Computed values

We ran HSE06+D3 on orthorhombic O3 Rb2 Sn1 [#63] and found that its magnetic moment per atom is 0.0 μB/atom.
We ran DFT (r2SCAN) on FeCuSb [P4/nmm] and found that its shear modulus of elasticity is 46 GPa and its Young's modulus is 121 GPa.
When monoclinic Ga24 Ge5 O48 Ti1 [#10] (start: r²SCAN) is calculated with GW (G0W0 from r2SCAN), the calculated band gap Eg is 5.2 eV.
When the (201) face of orthorhombic Cu1 O3 Y1 [#62] is calculated with DFT (r2SCAN), the E_surf is 1.3 J/m².
We ran DFT (r2SCAN) on orthorhombic Er1 Fe4 Ge2 [#58] and found that its ΔHf is -0.3 eV atom⁻¹.
When Lu2Sn2O7 [Fd-3m] is calculated with a fit to the RPA's screening (on r2SCAN's bands), the screening wavenumber is 1.45 Å⁻¹.
When In2TeSe2 [I41md] (carriers: electrons) is calculated with hybrid DFT (HSE06), the me* (HSE06, lightest direction) is 0.21 m0, the effective mass m* of electrons along the axis of largest mass from the HSE06 hybrid functional is 0.22 m0, the assured electron density-of-states effective mass (HSE06) is 0.20 m0, the electron complexity factor (HSE06) is 0.9, the assured Fermi surface complexity factor for electrons from HSE06 is 0.9 and the smallest HSE06-calculated vertical energy difference between the electron band and the next band near the CB edge is 0.49 eV.
We ran the study of adsorption in HSE06+D4 (starting from r2SCAN's structures) on the (100) face of cubic ordered Mg0.25Zn0.75S [#215] and found that its energy of adsorption of hydrogen from D4-corrected HSE06 is 1.40 eV.
We ran DFT (r2SCAN) on hexagonal Cu1 Sb3 Zr5 [#193] and found that its V/N is 21 Å^3/atom.
When orthorhombic Ag2 Ge1 S2 Se1 [#36] is calculated with TASK, the calculated energy difference ΔEg between the smallest direct and fundamental band gaps in TASK is 0.05 eV.
We ran DFT (r2SCAN) on interstitial Ni in wadsleyite (Mg2SiO4) [Imma] and found that its binding energy of a single interstitial Ni atom is -5.77 eV, its lattice volume expansion due to a single nickel interstitial is 14.4 Å³ and its change in total magnetization of the cell upon insertion of one Ni atom is 0.00 μ_B.
We ran DFT (r2SCAN) on cubic Ag1 Al5 Se8 [#216] and found that its calculated band gap Eg is 1.0 eV.
We ran r2SCAN+D4 on (HNO3)(XeF2) [Pnma] and found that its ΔHf is -0.6 eV atom⁻¹.
We ran HSEsol on orthorhombic As1 Cl4 Cs10 Nb1 S8 [#44] and found that its ΔHf is -1.5 eV atom⁻¹.
When the (110) face of cubic Cu1 Hf2 Re1 [#225] is calculated with DFT (r2SCAN), the electron work function is 4.2 eV.
We ran DFT (r2SCAN) on the (210) face of orthorhombic Ge1 Hf1 Nb1 [#62] and found that its electron work function is 4.3 eV.